Computed values

Q: What does r²SCAN give for the (110) surface of Zr4Zn3Al [P4/mmm] (10.8 Å film)?
A: The density of states within about 0.2 eV of the Fermi level is 0.947 states/eV per atom.

Q: What does rev-vdW-DF2 give for the (101) surface of Ti4NbGe3 [I4/mcm] (11.3 Å film)?
A: The density of states within about 0.2 eV of the Fermi level is 0.993 states/eV per atom.

Task: estimate the r²SCAN result for Ni3Pt4Ta2 (001) [C2/m, no. 12] (film thickness 7.5 Å).
Answer: density of states within about 0.2 eV of the Fermi level 0.901 states/eV per atom

Q: What does r²SCAN give for Cu4Pd5W (110) [P4/mmm, no. 123] (film thickness 5.9 Å) (remark: doubtful)?
A: The density of states within about 0.2 eV of the Fermi level is 0.592 states/eV per atom.

Q: What does r²SCAN give for La3N2S [P-3m1, no. 164]?
A: The density of states within about 0.2 eV of the Fermi level is 0.239 states/eV per atom.

Task: estimate the HSE06 result for Ga2TiZr2 [P4/mbm, no. 127].
Answer: density of states within about 0.2 eV of the Fermi level 0.332 states/eV per atom, spin polarisation near the Fermi level 20.30 % and largest spin moment on one atom 1.306 μB

Q: What does HSEsol give for a (100)-cut slab of GeRh2 (~11 Å thick, outermost Rh replaced by Au)?
A: The density of states within about 0.2 eV of the Fermi level is 0.446 states/eV per atom.

Task: estimate the rMS-RPBEl result for Al2GaMg2 [P2/m, no. 10].
Answer: density of states within about 0.2 eV of the Fermi level 0.384 states/eV per atom

Task: estimate the HSEsol result for C6Ca (10-10) [R-3m, no. 166] (film thickness 5.0 Å) (remark: doubtful).
Answer: density of states within about 0.2 eV of the Fermi level 0.216 states/eV per atom

Task: estimate the r²SCAN+D3(BJ)-ATM result for O4SnV (110) [I4_1md, no. 109] (film thickness 13.9 Å).
Answer: density of states within about 0.2 eV of the Fermi level 0.179 states/eV per atom, spin polarisation near the Fermi level 99.68 % and largest spin moment on one atom 1.068 μB

Task: estimate the LDA result for NiPt2W (100) [I4/mmm, no. 139] (film thickness 7.6 Å).
Answer: density of states within about 0.2 eV of the Fermi level 0.730 states/eV per atom

Task: estimate the MS-B86bl result for AuFe2Rh (100) [I4/mmm, no. 139] (film thickness 5.7 Å).
Answer: density of states within about 0.2 eV of the Fermi level 0.794 states/eV per atom, spin polarisation near the Fermi level -59.78 % and largest spin moment on one atom 3.226 μB